First-principles data

scheelite-type SrMoO4 in I41/a, +4.5% biaxial strain in the (100) plane, other dimensions held / r2SCAN+rVV10 / energy relative to the unstrained cell 27.55 meV/atom / mean in-plane stress, positive in tension 6.108 GPa